Computed values

formula, space group, system, measured, theory, theoretical band gap [eV]
Cu2InBSe4, "I-4, tetragonal", -, -, GW (G0W0 from r2SCAN), 1.29
B19 NbPt, -, under +3.6% shear between [010] and [001], "unstrained NbPt (phase not stated): band gap 0 eV (a metal, no gap)", DFT-r2SCAN, 0.00